Simulation summary

When B2O3-I is calculated with HSE06 with spin-orbit coupling where it matters, averaged at 300 K, over all directions, the mean hole mass in HSE06 is 9.84 mₑ.

When HfO6Pb2Zr [Cm] is calculated with HSE06 with spin-orbit coupling where it matters, averaged at 300 K, the mean hole mass in HSE06 is 0.63 mₑ.

When Tl2Hg3Te4 [C2/c] is calculated with HSE06 with spin-orbit coupling where it matters, averaged at 300 K, over all directions, the mean hole mass in HSE06 is 0.41 mₑ.

We ran HSE06 with spin-orbit coupling where it matters, averaged at 300 K, over all directions on GeIn2S4 [C2/m] and found that its mean hole mass in HSE06 is 0.43 mₑ.